DFT results

Q: What does r2SCAN give for alpha-manganese dioxide (face: (1 0 0))?
A: The minimum surface energy among terminations of the (100) plane is 1.01 J/m^2.

Q: What does r2SCAN give for TaZn3 (Pm-3m) (face: (1 0 0))?
A: The minimum surface energy among terminations of the (100) plane is 1.23 J/m^2 and the work function of the most stable (100) termination is 4.15 eV.

Task: estimate the r2SCAN+rVV10 result for Nb3AsTe3 (P63/m, #176) (face: (1 0 0)).
Answer: minimum surface energy among terminations of the (100) plane 0.53 J/m^2 and work function of the most stable (100) termination 5.07 eV

Q: What does r2SCAN give for Sc5Pt4Si6 (Immm, #71) (face: (1 0 0))?
A: The minimum surface energy among terminations of the (100) plane is 1.73 J/m^2.

Q: What does r2SCAN give for Zr2N (P42/mnm) (face: (1 0 0))?
A: The minimum surface energy among terminations of the (100) plane is 2.00 J/m^2 and the work function of the most stable (100) termination is 3.74 eV.

Task: estimate the r2SCAN result for LiCu2Sn (P63/mmc) (face: (1 0 0)).
Answer: minimum surface energy among terminations of the (100) plane 0.81 J/m^2

Task: estimate the r2SCAN result for Zr4Zn2O (C2/m, #12) (face: (1 0 0)).
Answer: minimum surface energy among terminations of the (100) plane 1.43 J/m^2 and work function of the most stable (100) termination 3.85 eV